| compound | system | functional | remark | log10 of the rate constant of the reaction from the adsorbed state in s⁻¹ (400 °C) |
|---|---|---|---|---|
| OH-terminated amorphous SiO2 (4.1 OH nm⁻²) | reaction O-H* + MoCl5 → O-MoCl4* + HCl at a full inhibitor layer of pinacolborane (bound by HBpin + H* → BC6H12O2* + H2; 2.8 per nm²), surface cell area 1.45 nm², p = 10 Pa | transition-state theory on optB88-vdW//r2SCAN+rVV10 | not checked against measurements; one patch of a glass that a learned potential made; the reference layer relaxed to a lower form; the slab has a lower form; with estimated vibrations | -5.5 |